Simulation summary

Task: estimate the MACE-MPA-0 (machine-learned potential) result for GeSiW2 in Fm-3m, no. 225.
Answer: bulk modulus 244 GPa

Task: estimate the r2SCAN meta-GGA result for HfNScSn in P6_3mc, no. 186.
Answer: volume 17 Å³/atom

Q: What does DFT (PBEsol) give for Ca2Ga4O7S in R3m, no. 160 (remark: without LO-TO splitting)?
A: The highest zone-center phonon is 667 cm-1.

Task: estimate the r2SCAN meta-GGA result for AsGaInSb in Pmm2, no. 25 (-4.5% uniaxial strain along [100]).
Answer: longest distance from Ga to its first shell of neighbours 2.643 Å and mean transverse strain 1.176 %

Q: What does r2SCAN meta-GGA give for CdTe (+4.5% uniaxial strain along [110], other dimensions held)?
A: The energy relative to the unstrained cell is 13.32 meV/atom and the uniaxial stress, positive in tension is 2.598 GPa.

Q: What does DFT-LDA give for As2SiZn in R3m, no. 160 (at 6 GPa)?
A: The volume is 20 Å³/atom.

Task: estimate the HSE06 hybrid DFT result for TaTi2W5 in I4/mmm, no. 139.
Answer: density of states within about 0.2 eV of the Fermi level 0.923 states/eV per atom

Q: What does MACE-MPA-0 (machine-learned potential) give for V4GaGe in P4/mmm?
A: The lowest optical phonon at the zone centre (negative if imaginary) is 117.5 cm⁻¹.